Calculated properties

[r²SCAN] TlIn3F10 (space group #51): B_0 = 49 GPa
[r²SCAN] CsNa2CuO2 (space group #58): principal component of the electric field gradient at the oxygen site = 5.47 ×10²¹ V/m², O-site field-gradient asymmetry parameter = 0.03, magnitude of C_Q(O) = 3.39 MHz, highest zero-field quadrupole resonance frequency of the O nuclei = 1.02 MHz
[r2SCAN+rVV10] Rb2ZnU2S6 (space group #12): formation energy = -1.51 eV/atom
[r²SCAN] Ba4ZnIr3O12 (space group #166): Bader partial charge averaged over Ba sites = 1.63 e, Bader partial charge averaged over Zn sites = 1.45 e, Bader partial charge averaged over Ir sites = 1.79 e, Bader partial charge averaged over O sites = -1.11 e
[r²SCAN] IrGaGe2 (space group #63): imaginary dielectric function ε_2 (interband only) at 3 eV = 21, imaginary dielectric function ε_2 (interband only) at 5 eV = 15
[r2SCAN + spin-orbit coupling] Cs2SnTeS2 (space group #12): VB spin splitting = 0.00 meV, VB spin-splitting coefficient α = 0.00 eV Å, conduction band spin-splitting energy = 0.00 meV, spin-splitting strength α in the conduction band = 0.00 eV Å
[r²SCAN] Ba3Sr (space group #10): Ba–Ba nearest-neighbor distance = 4.27 Å, shortest Ba–Sr bond length = 4.33 Å, Sr–Sr nearest-neighbor distance = 4.34 Å
[r²SCAN] Zr2ZnGe2 (space group #12): volume-normalised absorption cross-section of a small spherical particle in water over 400–700 nm = 12 μm²/μm³, volume-normalised absorption cross-section of a small spherical particle in water over 700–1350 nm = 4.8 μm²/μm³
[r²SCAN] Sc3ZnN (space group #221): principal component of the electric field gradient at the scandium site = -6.81 ×10²¹ V/m², Sc-site field-gradient asymmetry parameter = 0.00, magnitude of C_Q(Sc) = 36.2 MHz, highest zero-field quadrupole resonance frequency of the Sc nuclei = 7.76 MHz, principal component of the electric field gradient at the zinc site = 0.00 ×10²¹ V/m², principal component of the electric field gradient at the nitrogen site = 0.00 ×10²¹ V/m²
[r2SCAN+rVV10] Sr8AsP5 (space group #82): C16 = -1.9 GPa
[r²SCAN] CuAl4 (space group I4/m): volume-normalised absorption cross-section of a small spherical particle in water over 400–700 nm = 6.3 μm²/μm³, volume-normalised absorption cross-section of a small spherical particle in water over 700–1350 nm = 1.2 μm²/μm³
[r²SCAN] La8IrSn2 (space group #12): density of states at the Fermi level with spin-orbit coupling = 1.04 per eV per atom
[r2SCAN+rVV10] Y4Se5S (space group #12): m* of holes at 8° from the normal to (100) = 0.51 m_0, m_h* (∥ b) = 0.79 m_0, hole effective mass at 8 degrees from the crystallographic c direction = 0.98 m_0
[r²SCAN] Ca2NiIr4P3 (space group #115): electronic density of states at the Fermi level N(E_F) = 0.50 per eV per atom
[r²SCAN] Zr2CoIr (space group #38): density of states at the Fermi level with spin-orbit coupling = 0.70 per eV per atom, E_coh with spin-orbit coupling = 6.11 eV/atom
[r2SCAN+U] Ni2MnTi3(PO4)6 (space group #146): electron DOS effective mass = 13 m_0, N_C (300 K) = 1.1e+21 per cm³, energy separation to the next conduction band of the same spin = 0.00 eV, effective hole mass for density of states calculations = 22 m_0, effective density of states in the valence band at 300 K = 2.6e+21 per cm³, VB1–VB2 splitting in the spin channel of the VBM = 0.00 eV
[r²SCAN] Sc5Ni4In (space group P4/mmm) (remark: metallic, and in good metals electrons carry most of the heat): Pugh's ductility index (B/G) = 2.20, longitudinal elastic wave velocity (v_l) = 5.41 km s⁻¹, transverse wave speed c_T = 2.87 km s⁻¹, Debye-averaged speed of sound = 3.21 km s⁻¹, Debye temperature T_D = 372 K, κ_L,min = 0.94 W/mK
[r²SCAN] HfTi2NiRh2Al3 (space group Amm2): shortest Ni–Al bond length = 2.39 Å, shortest Rh–Al bond length = 2.60 Å, shortest Ti–Rh bond length = 2.65 Å, shortest Hf–Rh bond length = 2.73 Å
[r2SCAN+rVV10] CsPbBr2Cl (space group #63): conduction-band effective mass = 0.72 m_0
[r²SCAN] Pt2CuZn8 (space group #71): platinum 5d density of states at the Fermi energy per eV per platinum atom = 0.16, copper 3d density of states at the Fermi energy per eV per copper atom = 0.067, zinc 3d density of states at the Fermi energy per eV per zinc atom = 0.006
[r2SCAN+U] ZnVSiO5 (space group #2): ⟨V_Bader⟩(Zn) = 10.4 Å^3, ⟨V_Bader⟩(V) = 6.8 Å^3, ⟨V_Bader⟩(Si) = 2.8 Å^3, ⟨V_Bader⟩(O) = 13.4 Å^3
[r²SCAN] FeRhPt (space group #63): mean atomic volume = 14.0 A^3/atom
[r²SCAN] La4MgZn2Ga (space group #166): real part of the dielectric function at 633 nm = -3.8, dielectric loss factor ε″ at 633 nm wavelength = 24
[r²SCAN] Ba2PtAg3 (space group #69): volume-normalised absorption cross-section of a small spherical particle in water over 400–700 nm = 22 μm²/μm³, volume-normalised absorption cross-section of a small spherical particle in water over 700–1350 nm = 8.2 μm²/μm³
[r²SCAN] Sc3Mg2Ru (space group Cmmm): unscreened Drude ħω_p = 2.41 eV, lowest bare plasma energy over all polarisations = 2.05 eV, lowest volume plasmon energy E_p = 12.24 eV, LSPR quality factor −ε′/ε″ (λ = 633 nm) = 0.05, solar absorptance at zero transmittance = 44 %, daylight transmission at 10 nm thickness = 25 %
[r2SCAN+rVV10] Na3CePr2S6 (space group #12) (remark: 4f levels left out): E above hull = 0.0 meV atom⁻¹, ρ_calc = 3.86 g cm⁻³, total magnetization excluding the 4f moments of praseodymium = 1 μB per formula unit
[r²SCAN] ZnCoON (space group P4/nmm): largest local spin moment inside an integration sphere = 2.60 μ_B
[r2SCAN+rVV10] AuSbSe (space group Pmn21): CIE L* = 76, CIELAB red-green coordinate a* = 1, yellowness (b*) = 3, CIELAB chroma = 3
[r2SCAN+U shifted to the HSE06 gap] Rb4InU3O12 (space group #139): long-wavelength refractive index = 2.04, ε_inf = 4.16, real refractive index (589 nm) = 2.10, Abbe's number = 24, direct absorption edge (α = 1 μm⁻¹) = 4.26 eV, theoretical E_onset − E_g = 1.45 eV
[r²SCAN] Cu3(PO4)F3 (space group #146): theoretical E_g^dir = 1.72 eV
[r2SCAN+rVV10] Ag3TiS4 (space group #215): B_0 = 28 GPa
[r2SCAN+U+rVV10] RbNiI3 (space group #194): effective mass of conduction electrons within the a–b plane = 3.0 m_0, m_e*[001] = 14 m_0